Calculated properties

formula & system & method & remark & result \\
\hline
OH-terminated SiO2(101) (α-cristobalite, single silanols, 4.9 OH nm⁻²) & etch step (*NH)Si(CH3)3 + HCl(g) → *NH2 + SiCl(CH3)3(g) (HCl breaking the last Si-N back bond), cell area 1.63 nm² & HSE06-D3(BJ)//r2SCAN+rVV10 with a ωB97M-V cluster correction & not checked against measurements & relative energy of the separated products (separated reactants = 0) -0.22 eV; ΔE_rxn from isolated reactants to adsorbed products (before desorption) -0.71 eV; E_des of the gaseous product 0.49 eV \\
amorphous HfOF2 & ligand transfer F* + Al(CH3)3 → CH3* + AlF(CH3)2, which hands CH3 to a top Hf atom (originally bonded to 6 F), 1.39 nm² supercell & r2SCAN+rVV10 & one site of one small amorphous model & Bader charge of the reacting F at the TS -0.84 e; Bader charge of the reacting Hf at the TS 2.84 e; Bader charge of the reacting Al at the TS 2.42 e; Bader charge of the reacting C at the TS -0.72 e \\
hydroxylated monoclinic HfO2(001), with 7.6 bridging OH per nm², then modified (added HF: 0.9 per nm²) & recoil ejection of HfF from the surface, 18.02 eV recoil of HfF as a whole along the outward surface normal, 6 Hf-O bonds to the surface, Hf 1.90 Å below the highest atom, 1.06 nm² cell, 0 K, single trajectory, departing fragment = kicked atoms plus any ligands still attached, minus any atoms that broke away & r2SCAN molecular dynamics & may be off, as the trajectory didn't conserve energy well & sum of the atomic-sphere magnetic moments of the departing fragment at 115.82 fs 0.00 μB; sum of the atomic-sphere magnetic moments of the departing fragment at 140.09 fs 0.00 μB; sum of the atomic-sphere magnetic moments of the departing fragment at 163.88 fs 0.00 μB; sum of the atomic-sphere magnetic moments of the departing fragment at 188.2 fs 0.00 μB; sum of the atomic-sphere magnetic moments of the departing fragment at 215.06 fs 0.00 μB; sum of the atomic-sphere magnetic moments of the departing fragment at 243.98 fs 0.00 μB \\
single Fe adatom at a close-packed step of W(110) & - & GGA-PBEsol & the same calculation in r2SCAN+rVV10 missed its lab check on metal adatoms & E_ads at the step foot (vs. free atom, negative = bound) -5.632 eV \\
HfO2/SiO2 on Si(110) & Si dangling bond (backed by three Si, a centre of the Pb family) near the interface, 0.8 Å into the Si from interface 4, the lower (110) face of Si against SiO2, total charge 0, reaction: Si• + H2 → Si-H + H & r²SCAN & one path at one site in one model; the released atom ends up bonded, not free; the same calculation in HSE06 missed its lab check & energy of the reaction-path starting point relative to the neutral dangling bond and H2 at infinite separation 0.25 eV; energy of the transition state with respect to the neutral dangling bond plus free H2 0.79 eV; energy of the final state with respect to the neutral dangling bond plus free H2 0.22 eV \\
SiO2 on the polar planes of GaN & N atom (bonded to 1 Ge at 1.87 Å and 3 Ga at 1.97 to 2.02 Å; bonded to the added Ge; 1.4 Å into the GaN from the interface at the Ga face (0001) of GaN) at a Ga dangling bond (backed by three N) with Ge in place of the Ga (charge +1; spin moment 1 μB; 0.7 Å into the GaN from the interface at the Ga face (0001) of GaN) in a stack & PBEsol ΔSCF on HSE06 geometries & atoms' shifts narrowly missed their lab check; one small model of the interface & initial-state contribution to the N 1s core-level shift relative to the same atom without the defect 1.08 eV; final-state contribution to the N 1s core-level shift relative to the same atom without the defect -0.19 eV \\
Si(100)-(2×1) with every dimer capped by one OH and one H, the OH groups aligned on one side of the row & surface Si atom (bonded to 3 Si, and to F of the adsorbate; 2.9 Å below the adsorbate-free surface's top heavy atom) beside reacted SF4 (split into F2S (with no bond to the surface) and 2 × F (on Si)), adsorption density 0.85 nm⁻² & r2SCAN on r2SCAN+rVV10 geometries & the surface is metastable, as it has a lower form; other products may be lower & Si Bader charge (ground state) 0.60 e; final-state Bader charge of Si, including the core-hole charge -0.39 e \\
reaction AlH2(EtCp)* → AlH2* + (EtCp)* on Al/Ru-terminated RuAl(110) & - & rev-vdW-DF2 & this method missed its lab check; an adsorbate's ring lies on the surface, and has nearly left its metal; close to its periodic image, so may depend on the cell's size; the barrier may be too low, as DFT didn't follow the whole path & activation energy (Ea) relative to the adsorbed reactant state 1.26 eV \\
amorphous InGaO_x (In/Ga = 3/1) & Ga atom (bonded to 5 O; 2.69 Å from the defect) at an O vacancy with one H 3.6 Å away (charge -1; as H on metal; the missing O was bonded to 3 In and 1 Ga; the metals nearest to the vacant site are Ga at 1.3 Å, In at 1.7 Å, In at 2.6 Å, In at 2.6 Å and In at 3.7 Å) & HSE06 on r2SCAN geometries & such values missed their lab check; a learned potential made the glass; metals trap two of the electrons, and in HSE06 such forms are almost never as stable as charge +1; the sign means little, as η is near 1 & nuclear quadrupole coupling constant C_Q of ⁷¹Ga 16.2 MHz \\
reaction Cu(C2H5)* → Cu* + C2H5* on Al/Cu-terminated η2-CuAl(001) (axes b < c < a) & - & harmonic transition-state theory on r2SCAN+rVV10//rev-vdW-DF2 & the same calculation in rev-vdW-DF2 missed its lab check on barriers & log10 of the forward rate constant in s⁻¹ at 200 °C 4.6; log10 of the forward rate constant in s⁻¹ at 300 °C 6.0; log10 of the forward rate constant in s⁻¹ at 400 °C 7.0; log10 kb (s⁻¹ per site, unit coverages) at 300 °C 8.4 \\
gaseous BFBr2 & name: dibromofluoroborane & binary-encounter-Bethe (BEB) theory on G0W0 levels//ωB97X-D3(BJ) & not checked against measurements & electron energy at the ionization cross section maximum 70 eV \\
gaseous Zr(C9H15N2Si)4 (C9H15N2Si has SMILES Cc1cc[n-]c(=N[Si](C)(C)C)c1) & from the crystalline phase in P-1 with Z_prim = 4 & rev-vdW-DF2 & - & permanent dipole moment 0.13 D; average Zr–N bond length 2.303 Å \\